the gas-phase reaction PCl4 → PCl3 + Cl was studied in ωB97M-V//PBE0-D3(BJ), where its bond dissociation enthalpy at 298 K equals 90.0 kJ/mol, its Gibbs energy of reaction at 298 K and 1 bar equals 56 kJ/mol, its Gibbs energy of reaction at 500 K and 1 bar equals 32 kJ/mol and its Gibbs energy of reaction at 700 K and 1 bar equals 8 kJ/mol.
the reaction CHNH2* → CHNH* + H* on Si-terminated ZrSi2(021) (axes c < a < b) was studied in RPBE//rev-vdW-DF2, where its activation barrier from the adsorbed reactant equals 0.88 eV.
Within B2GP-PLYP-D3(BJ)//ωB97X-D3(BJ), the gas-phase dissociative electron attachment e⁻ + InMeI → InI⁻ + CH3 (remark: not checked against measurements) is found to have a thermochemical threshold energy at 0 K of -0.07 eV.
An O atom (bonded to 1 In, 1 Ga and 1 Zn; to 1 In, 2 Ga and 1 Zn without the defect; 3.53 Å from the defect) at an O vacancy holding one H (charge -1; as H on metal; the missing O was bonded to 1 Ga and 2 Zn; nearest metals Ga at 1.6 Å, Zn at 2.4 Å, Zn at 2.8 Å, Zn at 3.3 Å and Ga at 3.3 Å) in a-InGaZnO₄ at a low density of 5.53 g/cm³ was studied in r2SCAN meta-GGA (remark: such values missed their lab check; a learned potential made the glass; metals trap two of the electrons, and in HSE06 such forms are almost never as stable as charge +1), where its quadrupole coupling C_Q of ¹⁷O equals 4.84 MHz and its field-gradient asymmetry η equals 0.30.
Within HSE06 hybrid DFT, a substitutional titanium impurity at the gallium site in wurtzite gallium(III) nitride (q = +1) (remark: from a small supercell, whose images affect the defect strongly) is found to have an on-site force constant of Ti (softest direction) of 25.6 eV/Å², an on-site force constant of Ti (intermediate direction) of 28.7 eV/Å² and an on-site force constant of Ti (stiffest direction) of 28.7 eV/Å².
Within one-shot HSE06 on r2SCAN+rVV10 orbitals and geometries, an m-Hf₀.₅Zr₀.₅O₂ (110) slab in vacuum (P21/c, 8 cation layers) (Hf/Zr/Hf/Zr plane sequence, 3 substitutional NH on O sites per side per 38 Å² cell) (remark: this method missed its lab check; sensitive to the arrangement of H; the k-mesh can miss a band edge) is found to have an ionisation energy (from the bulk band edge, mean of both faces) of 6.13 eV.
Within RPBE//rev-vdW-DF2, RhCl on CO-precovered Rh(111) (6.0 CO/nm²) (slab cell with a surface area of 1.01 nm²) (remark: the same calculation in rev-vdW-DF2 missed its lab check on clean surfaces) is found to have a formation energy (against Rh(s), HCl(g) and H2(g)) of 0.67 eV and a change in adsorption energy from the clean surface (positive if weaker) of 0.14 eV.
Within transition-state theory on rev-vdW-DF2//r2SCAN+rVV10, the reaction MoCl5 → MoCl4* + Cl* at a full inhibitor layer of acetic acid (bound by AcOH + OH* → C2H3O2* + H2O; 6.7 per nm²), less one molecule per cell, on amorphous HfO₂ surface with an OH density of 6.7 nm⁻² (1.19 nm² supercell, gas pressure 10 Pa) (remark: not checked against measurements; a higher saddle may lie on the way; an unconfirmed saddle; one patch of a glass that a learned potential made; with estimated vibrations) is found to have a log10 of the rate constant of the reaction from the adsorbed state in s⁻¹ (400 °C) of -13.8.